DFT results

Formula & Symmetry & Method & net spin moment [μ_B/atom] \\
\hline
RuRh₅Pd₄Al₈Ge₂ & I-4m2, #119 & DFT (r2SCAN) & 0.00 \\
CsTi₂₄O₆N₂₁ & Cm, #8 & DFT (r2SCAN) & 0.00 \\
Ge₂Te₃ & R-3m, #166 & r²SCAN+D4 & 0.00 \\
Ba₂Mo₂O₄(OH)F₇ & P1, #1 & DFT (r2SCAN) & 0.00 \\
Be₂₇PoS₂₆ & P3m1, #156 & DFT (r2SCAN) & 0.00 \\
Ba₃AgCdS₃F₃ & Pmm2, #25 & DFT (r2SCAN) & 0.00 \\
Hf₄Al₃Ge₅ & Pmm2, #25 & DFT (r2SCAN) & 0.00 \\
Y₄(P₂Se₆)₃ & P321, #150 & hybrid DFT (HSE06) & 0.00 \\